Calculated properties

With AM05, we obtain for Cs2CuAgCrTe4 in Cm (remark: doubtful: it includes the strain energy of another functional's geometry) a mixing enthalpy with respect to C2/m Cs2Cu2CrTe4 and C2/m Cs2Ag2CrTe4 of 9.961 meV per atom.